1. GaMn5N2 (space group Cmmm): r²SCAN bulk modulus 113 GPa